cubic TaFeCaPbO6 [#216] was studied in DFT-PBE, where its E_form equals -2.09 eV/atom.
Within SevenNet-l3i5 (machine-learned potential), tetragonal InAlAs2 [#123] is found to have an E_form of 0.07 eV/atom.